Computed values

Calculations on the reaction N(surface) + 3 HF(g) → 3 F(surface) + NH3(g) on AlN(10-10), with one F on each top Al and one H on each top N, after replacing 2.2 N per nm² by 3 F each (0.93 nm² cell) with r2SCAN+rVV10 (remark: not checked against measurements; a rebuilt layer, which a real surface needn't reach) yield a mean reaction energy (from zero up to this coverage) of -3.10 eV and a mean reaction energy (from 1.1 per nm² up to this coverage) of -3.83 eV.
With r2SCAN+rVV10, we obtain for a wurtzite ZnO(0001) film sandwiched between Ti-terminated TiN(111) electrodes under short-circuit conditions (8 cation planes thick, rock-salt TiN strained to fit the film, single domain, planes counted from the interface that the polarization points away from) (remark: not checked against measurements; an interface reacted) a density of states at the Fermi level in cation plane 1 of 0.12 per eV per cation, a density of states at the Fermi level in cation plane 2 of 0.030 per eV per cation, a density of states at the Fermi level in cation plane 3 of 0.013 per eV per cation, a density of states at the Fermi level in cation plane 4 of 0.012 per eV per cation, a density of states at the Fermi level in cation plane 5 of 0.013 per eV per cation and a density of states at the Fermi level in cation plane 6 of 0.013 per eV per cation.
Calculations on the reaction Ni(CH2CHCH2)(Cp)* → Ni(CH2CCH2)(Cp)* + H* on Si-terminated NiSi2(111) precovered with 5.2 CH2CHCH2 per nm² (1.15 nm² of surface per periodic cell) with rev-vdW-DF2 (remark: this method missed its lab check on clean surfaces' barriers; the surface itself rearranges; the layer rearranges into a lower form than its reference; the layer has a lower arrangement that the search missed; counts from the reactant's rearranged layer; the top may be too high, as its layer is in a higher form than the reactant's; the search may have missed a lower arrangement of the layer) yield an activation barrier from the adsorbed reactant of 2.47 eV.
With HSE06 ΔSCF on r2SCAN+rVV10 geometries, we obtain for a C atom (in C2H7GaN; bonded to 2 H, C and Ga) of the adsorbed product of the step O-GaEt2* + NH3 → O-GaEt(NH2)* + C2H6 (earlier: GaEt3 binds at O-H and loses Et as C2H6) on α-cristobalite SiO₂ (101) with silanol number αOH = 4.9 nm⁻² (single silanols) (adsorbed at an areal density of 0.61/nm²) (remark: its lab check passed, but had no case like this; the product may have lower forms) a core-level C 1s binding energy (from the vacuum level of the adsorbate-free surface, calibrated to one measured line) of 289.98 eV.
Calculations on HCl adsorbed on Si-terminated TaSi₂(101̄2) precovered with 5.2 Cl per nm² (1.53 nm² of surface per periodic cell) with RPBE//rev-vdW-DF2 (remark: the same calculation in rev-vdW-DF2 missed its lab check on clean surfaces) yield an adsorption energy (negative if bound) of -0.01 eV and a change in adsorption energy from the clean surface (positive if weaker) of -0.03 eV.
With r2SCAN with half a core hole, we obtain for an O atom (neighbours Zn at 1.90 Å (which has 3 O), Zn at 1.92 Å (4 O), Zn at 2.01 Å (4 O), Zn at 2.04 Å (4 O); 2.4 Å from the defect) at an O vacancy (charge +2; the missing O was bonded to 4 Zn; nearest metals Zn at 1.9 Å, Zn at 2.3 Å, Zn at 2.3 Å, Zn at 2.6 Å and Zn at 3.1 Å) in amorphous In-Zn oxide (In:Zn = 1:5) (remark: such values missed their lab check; a learned potential made the glass) a shift of the onset of the O K-edge absorption (relative to the same atom without the defect) of 0.15 eV and a shift of the centroid of the O K-edge absorption (relative to the same atom without the defect) of 0.15 eV.
With GGA-PBEsol, we obtain for monolayer SnSiSSe adopting the SnS structure, with Si and S located above Sn and Se (relaxed from a polar start) (remark: not checked against measurements; the polarization's branch is taken from another method; another form is lower than the polar one) an in-plane 2D polarization of 477 pC/m and an effective charge of a metal atom over its polar displacement of 4.3 e.
Calculations on a surface Al atom (bonded to 5 O, and to S of the adsorbate; 0.2 Å below the adsorbate-free surface's top heavy atom) beside intact adsorbed EtSH on bare α-Al2O3(1-102) (coverage 0.82 per nm²) with r2SCAN on r2SCAN+rVV10 geometries (remark: at best metastable, as a reacted form is lower) yield a Bader charge of Al (ground state) of 2.49 e and a Bader charge of Al (with the core hole, counting its charge) of 2.82 e.
Calculations on a Ga atom (bonded to 5 O; 2.62 Å from the defect) at interstitial H (charge +1; as a hydroxyl; nearest metals Zn at 2.3 Å, Ga at 2.3 Å, Zn at 2.4 Å, Ga at 2.6 Å and Ga at 2.6 Å) in non-crystalline Ga-Zn oxide of metal composition Ga:Zn = 1:1 with LAK on r2SCAN geometries (remark: such values missed their lab check; a learned potential made the glass) yield a quadrupole coupling C_Q of ⁷¹Ga of 20.7 MHz.
With RPBE ΔSCF on r2SCAN+rVV10 geometries, we obtain for a C atom (bonded to H and C, and to 3 Ru of the surface) of intact adsorbed dicobalt hexacarbonyl tert-butylacetylene on pristine Ru(0001) (adsorbed at an areal density of 0.63/nm²) (remark: not checked against measurements; partly dissociated, with a bond stretched by over 18%) a core-level C 1s binding-energy shift (relative to C bonded to H, C and 2 Co in gaseous CCTBA, after adding the adsorbate-free surface's work function) of -1.15 eV.
With r2SCAN-D4//ωB97X-D3(BJ), we obtain for GeH₂Cl₂ + AlH₃ → GeH₃Cl + AlH₂Cl (gas-phase ligand exchange) (remark: not checked against measurements) an activation enthalpy at 298 K (from separated reactants, singlet path) of -26.9 kJ/mol.
Calculations on the gas-phase ion-pair formation e⁻ + Se(NH2)(OtBu) → Se(NH2)⁻ + OtBu⁺ (rearranged) + e⁻ with B2GP-PLYP-D3(BJ)//ωB97X-D3(BJ) (remark: not checked against measurements) yield a thermochemical threshold energy at 0 K of 6.82 eV.